| Crystal | Space group | Case | Method | Remark | Result | lab value |
|---|---|---|---|---|---|---|
| SiTaTi | Pnma, #62 | - | AM05 | - | atomic volume 16 Å³/atom | - |
| O6Pb2TiZr | Imm2, #44 | - | PBEsol+U | - | reciprocal of the direction-averaged inverse hole effective mass 0.543 m₀ | - |
| PrNi2B2C | I4/mmm | +1.2% biaxial strain in the (110) plane | DFT-PBEsol | - | unit-cell parameter a 3.600 Å; cell length c 10.19 Å; calculated density 7.343 g/cc; mean nearest-neighbour distance 1.865 Å; smallest first-neighbour distance of boron 1.502 Å; longest B bond length in the first coordination shell 1.502 Å | unstrained PrNi2B2C (I4/mmm): a = 3.696 Å (298 K) |
| BMn2Ta4 | Fd-3m, #227 | - | DFT-PBE | - | largest atomic spin magnetic moment 0.610 Bohr magnetons | - |
| Ta3C2Si | P63/mmc | - | DFT-PBEsol | - | ΔHf -0.6 eV per atom | - |
| Se2Ti | - | two-dimensional crystal, strained -1.2% along both in-plane axes | DFT (r2SCAN) | - | density of electronic states g(E) within roughly 0.2 eV on either side of the Fermi level 0.213 states/eV per atom; E_strained − E_unstrained 3.937 meV/atom; average in-plane stress (tensile positive) -1.117 N/m | - |
| SeSn3Te2 | P-3m1, #164 | - | DFT-PBEsol | - | unit-cell parameter a 4.365 Å; cell length c 10.68 Å; calculated density 6.503 g/cc; mean nearest-neighbour distance 3.064 Å; smallest first-neighbour distance of tellurium 3.132 Å; longest Te bond length in the first coordination shell 3.135 Å | - |
| Mn2P12Ti | C2/c, #15 | - | DFT-PBE | - | magnetic moment per atom 0.0 μ_B/atom | - |
| MgO6Zn5 | P3m1, #156 | - | DFT-PBE | - | average electron effective mass 0.20 m₀ | - |
| In5AlP6 | P-4m2 | +1.2% uniaxial strain along [001] | HSE06@PBE | - | computed direct band gap 1.375 eV | - |
| Pb4SSe3 | Pmm2, #25 | - | DFT (LDA) | doubtful: it includes the strain energy of another functional's geometry | ΔHf -0.5 eV per atom | - |
| GdGa2AlO6 | R3 | - | DFT-PBEsol | - | largest atomic spin magnetic moment 6.776 Bohr magnetons | - |